Within DFT-PBEsol, monoclinic Al4AsB2N4P (space group #8) is found to have a polycrystalline longitudinal elastic wave velocity vl of 9.294 km/s, a polycrystalline shear wave velocity of 5.273 km/s and a Debye temperature from elastic wave velocities of 776.4 K.
Ta7Ir (space group Pm-3) was studied in PET-MAD-S 1.6 (machine-learned potential), where its polycrystalline longitudinal elastic wave velocity vl equals 3.989 km/s, its polycrystalline shear wave velocity equals 2.108 km/s and its Debye temperature from elastic wave velocities equals 270.4 K.
cubic BeRu3Ti4 (space group #229) was studied in DFT-PBEsol, where its polycrystalline longitudinal elastic wave velocity vl equals 6.799 km/s, its polycrystalline shear wave velocity equals 3.754 km/s and its Debye temperature from elastic wave velocities equals 518.8 K.
Within DFT-PBEsol, orthorhombic AsIn5P4 (space group #44) is found to have a polycrystalline longitudinal elastic wave velocity vl of 4.624 km/s, a polycrystalline shear wave velocity of 2.506 km/s and a Debye temperature from elastic wave velocities of 281.3 K.
La2Cu2Sn (space group Cmmm) was studied in DFT-PBEsol, where its polycrystalline longitudinal elastic wave velocity vl equals 3.629 km/s, its polycrystalline shear wave velocity equals 1.810 km/s and its Debye temperature from elastic wave velocities equals 212.0 K.
Ba2ZrNbO6 (space group Fm-3m) was studied in PET-OMAD-S (machine-learned potential), where its polycrystalline longitudinal elastic wave velocity vl equals 6.637 km/s, its polycrystalline shear wave velocity equals 3.734 km/s and its Debye temperature from elastic wave velocities equals 512.0 K.
orthorhombic AgEuPd2Pt2 (space group #44) was studied in DFT-r2SCAN, where its polycrystalline longitudinal elastic wave velocity vl equals 4.030 km/s, its polycrystalline shear wave velocity equals 2.034 km/s and its Debye temperature from elastic wave velocities equals 258.6 K.
cubic GaLiNbRh (space group #216) was studied in PET-MAD-S 1.6+D3(BJ) (machine-learned potential), where its polycrystalline longitudinal elastic wave velocity vl equals 5.558 km/s, its polycrystalline shear wave velocity equals 2.873 km/s and its Debye temperature from elastic wave velocities equals 397.0 K.
Within DFT-PBEsol, MoTa2W3 (space group Amm2) is found to have a polycrystalline longitudinal elastic wave velocity vl of 5.043 km/s, a polycrystalline shear wave velocity of 2.643 km/s and a Debye temperature from elastic wave velocities of 348.2 K.
Within DFT-PBEsol, Ta3WNi2 (space group Fmm2) is found to have a polycrystalline longitudinal elastic wave velocity vl of 5.096 km/s, a polycrystalline shear wave velocity of 2.733 km/s and a Debye temperature from elastic wave velocities of 369.6 K.
KBaAs (space group F-43m) was studied in PET-OMat-S (machine-learned potential), where its polycrystalline longitudinal elastic wave velocity vl equals 2.978 km/s, its polycrystalline shear wave velocity equals 1.513 km/s and its Debye temperature from elastic wave velocities equals 146.9 K.
Within DFT-PBEsol, monoclinic B4Ni3W (space group #8) is found to have a polycrystalline longitudinal elastic wave velocity vl of 6.569 km/s, a polycrystalline shear wave velocity of 3.167 km/s and a Debye temperature from elastic wave velocities of 516.1 K.
When HgTe (F-43m) at ambient pressure is measured, the longitudinal speed of sound is 2.76 km/s (298 K). When HgTe (sphalerite, F-43m) at ambient pressure is measured, the Debye temperature is 144 K (0 K). Within DFT-PBEsol, coloradoite (mercury telluride) (at 2 GPa) is found to have a polycrystalline longitudinal elastic wave velocity vl of 2.915 km/s, a polycrystalline shear wave velocity of 1.278 km/s and a Debye temperature from elastic wave velocities of 133.7 K.
Within MACE-MPA-0 (machine-learned potential), cubic AgSr2Zn (space group #225) is found to have a polycrystalline longitudinal elastic wave velocity vl of 3.022 km/s, a polycrystalline shear wave velocity of 1.778 km/s and a Debye temperature from elastic wave velocities of 187.0 K.
Within PET-OMAD-S (machine-learned potential), Y3InC (space group Pm-3m) is found to have a polycrystalline longitudinal elastic wave velocity vl of 5.332 km/s, a polycrystalline shear wave velocity of 3.304 km/s and a Debye temperature from elastic wave velocities of 381.2 K.
Within DFT-HSE06, triclinic CdMgSSe2Zn (space group #1) is found to have a polycrystalline longitudinal elastic wave velocity vl of 4.405 km/s, a polycrystalline shear wave velocity of 2.200 km/s and a Debye temperature from elastic wave velocities of 251.8 K.